| compound | space group | case | theory | remark | result | measured |
|---|---|---|---|---|---|---|
| LaPtCu | P63/mmc | - | DFT (r2SCAN) | - | ρ 10.22 g/cc; cohesive energy (E_coh) 5.31 eV per atom; DOS(E_F) 0.594 per eV per atom | - |
| AlSI | Pca21 | - | hybrid DFT (HSE06) | - | theoretical minimum direct band gap 4.21 eV | - |
| BaBe2As2 | I4/mmm | - | DFT-PBE | - | ρ 5.10 g/cc; formation energy with respect to competing phases -121 meV per atom; cohesive energy (E_coh) 3.68 eV per atom | - |
| Sc3Fe4AlGe | I212121 | - | DFT (r2SCAN) | the magnetic order is undecided | largest local moment 2.49 μ_B; magnetization 0.00 T; absolute spin polarisation at the Fermi level 0.0 %; energy advantage of parallel spin alignment over the best alternative arrangement -1 meV per magnetic atom | - |
| Ta3C2N | R-3m | - | PBEsol, quasi-harmonic to first order | - | average linear thermal expansion coefficient at 300 K (PBEsol) 5.0 ×10⁻⁶ K⁻¹; PBEsol mean coefficient of linear thermal expansion (CLTE) between 300 and 1000 K 6.1 ×10⁻⁶ K⁻¹; GGA-PBEsol mean Grüneisen coefficient at 300 K 1.80; thermal pressure coefficient αK_T at 300 K (PBEsol) 5.11 MPa/K | - |
| RhSn4 | P4/nbm | - | DFT (r2SCAN) | - | ρ 8.27 g/cc; formation energy with respect to competing phases 54 meV per atom; cohesive energy (E_coh) 3.89 eV per atom; DOS(E_F) 0.35 per eV per atom | - |
| CaAu2Be2 | I4/mmm | - | DFT (r2SCAN) | - | formation energy from the elements -0.3 eV per atom | - |
| LuOCl | R-3m | - | DFT (r2SCAN) | - | mean atomic volume 19 Å3/atom | - |
| KTi2F6 | Fm-3m | - | r²SCAN+U | - | ρ 3.03 g/cc; formation energy with respect to competing phases 44 meV per atom | - |
| NaCu2SbS4 | I-42m | - | hybrid DFT (HSE06) | - | theoretical minimum direct band gap 1.63 eV; ρ 3.77 g/cc; formation energy with respect to competing phases 14 meV per atom | - |
| PbCrS2Cl | Pnma | - | DFT-PBE | - | formation energy from the elements -0.7 eV per atom | - |
| AgSiAs | R3m | - | r²SCAN+rVV10 | - | bulk modulus K 65 GPa | - |
| NbTe2Cl6 | C2/m | - | r²SCAN+rVV10 | - | formation energy from the elements -1.2 eV per atom | - |
| Co2ZrIn | Fm-3m | - | DFT-PBEsol | - | mean atomic volume 15 Å3/atom | - |
| Li5SiN3 | C2221 | - | DFT (r2SCAN) | - | formation energy from the elements -0.9 eV per atom | - |
| Li2CoInO4 | P2/c | pair: Co In | a learned potential | - | lowest two-atom swap energy from a machine-learned potential (MLIP-relaxed cells, no DFT relaxation) 0.26 eV; energy above the parent crystal of the most favorable other chemical ordering, from a machine-learning interatomic potential in cells optimized by it and not by DFT (smallest cells, or any if clearly below the parent) -6 meV per atom | - |
| Gd3FeO6 | Cmc21 | - | r²SCAN+U | the magnetic order is undecided | largest local moment 6.86 μ_B; magnetization 0.17 T; energy advantage of parallel spin alignment over the best alternative arrangement -13 meV per magnetic atom | - |
| TlCr4VS8 | Cm | - | DFT (r2SCAN) | - | largest local moment 2.73 μ_B; magnetization 0.09 T; energy advantage of parallel spin alignment over the best alternative arrangement -20 meV per magnetic atom | - |
| CdTiO3 | R3c | - | DFT (r2SCAN) | - | magnetic moment 0.0 Bohr magnetons per atom | - |
| Li2SrBeF6 | P1 | - | hybrid DFT (HSE06) | - | mean atomic volume 12 Å3/atom | - |
| CsNaO | P4/nmm | - | DFT (r2SCAN) | - | ρ 4.45 g/cc; formation energy with respect to competing phases 12 meV per atom; cohesive energy (E_coh) 2.76 eV per atom | - |
| Na5Mn3O8 | P1 | - | r²SCAN+U | - | largest local moment 3.35 μ_B; magnetization 0.00 T; energy advantage of parallel spin alignment over the best alternative arrangement -4 meV per magnetic atom | - |
| RbPd2F5 | Imma | - | r²SCAN+rVV10 | - | ρ 5.18 g/cc; formation energy with respect to competing phases 16 meV per atom; cohesive energy (E_coh) 3.65 eV per atom | - |
| CuFe2O2F4 | P21/c | - | DFT (r2SCAN) | - | formation energy from the elements -2.0 eV per atom | - |
| BaLa2S4 | Pm | - | DFT (r2SCAN) | - | ρ 3.87 g/cc; cohesive energy (E_coh) 5.53 eV per atom | BaLa2S4 (Th3P4 type, I-43d): density = 5.09 g/cm³ (X-ray density) |
| calcite-type AlBO3 | - | - | the Bethe-Salpeter equation (on r²SCAN's bands) | - | BSE-calculated electron–hole binding energy of the lowest-lying spin-singlet exciton 1.392 eV; energy offset ΔE of the lowest optically bright exciton from the lowest singlet state 696 meV; total oscillator strength of the lowest bright exciton 2.67 per nm³; oscillator strength of the first bright exciton along its strongest polarization direction 4.0 per nm³; energy of the lowest singlet exciton relative to the lowest triplet 244.9 meV | - |
| MgF2·5H2O | C2/c | - | r²SCAN+D3 | - | theoretical band gap E_g 6.4 eV | - |
| U4PuN5 | Cm | - | DFT (r2SCAN) | - | largest local moment 4.09 μ_B; magnetization 0.00 T; absolute spin polarisation at the Fermi level 0.0 %; energy advantage of parallel spin alignment over the best alternative arrangement -13 meV per magnetic atom | - |
| Ho2NBr3 | C2/m | - | optB86b-vdW | 4f levels left out | exfoliation energy normalised by in-plane area 17.9 meV Å⁻²; monolayer ionization potential 6.05 eV; theoretical difference between the minimum direct gap and the fundamental band gap of the freestanding monolayer 0.43 eV; theoretical band gap increase from bulk to freestanding monolayer 0.14 eV; vacuum-level shift from one side of a freestanding layer to the other 0.00 eV | - |
| TeO3 | Pnna | - | DFT-PBE | - | formation energy from the elements -0.8 eV per atom | TeO3 (R-3c): formation enthalpy = -348 kJ/mol (298 K) |
| Rb2FeO3 | Fmmm | - | r²SCAN+U | - | magnetic moment 0.0 Bohr magnetons per atom | - |
| CuMnO3 | Im-3 | - | DFT (r2SCAN) | - | mean atomic volume 9 Å3/atom | - |